Calculated properties

We ran r2SCAN meta-GGA on the (010) face of ZnCd₄O₅ (space group Cmc2₁, No. 36) and found that its surface energy is 0.93 J/m2.
When the (112̄1) face of Co₆Si₂B (space group P6̄2m, No. 189) is calculated with r2SCAN meta-GGA, the surface energy is 2.25 J/m2.
When the (101) face of LiSbS (space group P4/nmm, No. 129) is calculated with r2SCAN+rVV10, the surface energy is 0.35 J/m2.
When the (001) surface of K4RuO5 (space group C2) is calculated with r2SCAN meta-GGA, the surface energy is 0.38 J/m2.
We ran r2SCAN+rVV10 on the (112) face of In₄Mg₇Pr₃ (space group C2/m, No. 12) and found that its surface energy is 1.00 J/m2.
We ran r2SCAN meta-GGA on the (211) surface of Nb3In (space group Pm-3n) and found that its surface energy is 1.92 J/m2.
When the (101̄7) face of InNi₂PbO₆ (space group R3, No. 146) is calculated with r2SCAN meta-GGA, the surface energy is 1.21 J/m2.
When the (101̄3) face of C40 tantalum disilicide (space group P6₄22, No. 181) is calculated with r2SCAN meta-GGA, the surface energy is 2.32 J/m2.
We ran r2SCAN meta-GGA on the (021) face of Fe₆TcSi (space group Cmmm, No. 65) and found that its surface energy is 2.34 J/m2.
We ran r2SCAN+rVV10 on the (210) face of cubic NbBaO₃ and found that its surface energy is 1.71 J/m2.
When the (110) surface of SrNb8O14 (space group Pbam) is calculated with r2SCAN meta-GGA (remark: may be polar), the surface energy is 1.38 J/m2.
When the (100) face of Zn₃Ni₂Si (space group Fd3̄m, No. 227) (non-spin-polarized) is calculated with r2SCAN meta-GGA, the surface energy is 1.49 J/m2.